Calculated properties

formula & symmetry & system & functional & lowest direct r2SCAN+G0W0 bandgap [eV] & E$_{g}$,dir − E$_{g}$ (G0W0 on r2SCAN) [eV] \\
\hline
Na$_{3}$LaO$_{3}$ & Pm$\bar{3}$m & start: r²SCAN & G0W0 from r2SCAN & 2.74 & 0.00 \\
Cs$_{2}$ThCl$_{6}$ & P$\bar{3}$m1 & start: r²SCAN & G0W0 from r2SCAN & 7.91 & 0.00 \\